1. HZO (Pc), Ta incorporated on the Hf sublattice next to a vacancy on the O sublattice, polar orthorhombic phase, Hf and Zr in alternate (001) planes, charge 0, spin 1/2, on the O site with 2 Hf and 2 Zr at a mean 2.19 Å, about C1 symmetry, nucleus: Ta with 6 O at 2.03 to 2.18 Å, part of the defect and with the most spin: PBEsol on HSE06 geometries (remark: transition-metal guests' couplings missed their lab check; much of the isotropic part may be the PAW potential's error; the PAW potential made test molecules' isotropic parts too large; the orbital term is left out, and may be large; the isotropic part lacks core polarization) isotropic part a_iso of the ¹⁸¹Ta hyperfine tensor -137 MHz